Calculated properties

Crystal	Space group	System	Theory	Result	lab value
trigonal Cd3SSe2	P3m1, trigonal	-	GGA-PBEsol	density 5.390 g/cm3; average nearest-neighbor distance 2.580 Å; lattice constant a 4.244 Å; lattice parameter c 10.41 Å; ⟨d⟩ from the Cd site to its 4 NNs 2.601 Å	-
2H-CuGaO2	P63/mmc	-	GGA-PBEsol	density 6.270 g/cm3; average nearest-neighbor distance 1.882 Å; lattice constant a 2.974 Å; lattice parameter c 11.43 Å; ⟨d⟩ from the Ga site to its 6 NNs 1.993 Å	CuGaO2 (R-3m): density = 6.034 g/cm³ (X-ray)
orthorhombic MnFeNi2	Pmmm, orthorhombic	-	GGA-PBEsol	density 8.730 g/cm3; average nearest-neighbor distance 2.461 Å; lattice constant a 2.480 Å; unit cell dimension b 3.532 Å; lattice parameter c 4.955 Å; ⟨d⟩ from the Ni site to its 12 NNs 2.485 Å	-
orthorhombic cesium lead fluoride	Amm2, orthorhombic	-	GGA-PBE	density 5.688 g/cm3; average nearest-neighbor distance 2.601 Å; lattice constant a 4.930 Å; unit cell dimension b 9.699 Å; lattice parameter c 9.699 Å; shortest Pb–X distance (X any atom) 2.459 Å	CsPbF3 (Pm-3m): density = 6 g/cm³
Li2MnF6	P-31c	spins alternating (0001) planes	GGA-PBE	density 3.111 g/cm3; average nearest-neighbor distance 1.890 Å	-
trigonal TiTa2V5C4	P3m1, trigonal	-	GGA-PBEsol	density 8.420 g/cm3; average nearest-neighbor distance 2.057 Å; lattice constant a 2.956 Å; lattice parameter c 18.56 Å; ⟨d⟩ from the V site to its 3 NNs 2.029 Å	-
tetragonal CdAl7	P4/mmm, tetragonal	-	GGA-PBEsol	density 3.679 g/cm3; average nearest-neighbor distance 2.849 Å; lattice constant a 5.789 Å; lattice parameter c 4.058 Å; ⟨d⟩ from the Cd site to its 12 NNs 2.911 Å	-
trigonal MgGe2HfO5	P3m1, trigonal	-	rev-vdW-DF2	density 5.204 g/cm3; average nearest-neighbor distance 2.027 Å; lattice constant a 3.215 Å; lattice parameter c 15.26 Å; ⟨d⟩ from the Mg site to its 3 NNs 1.862 Å	-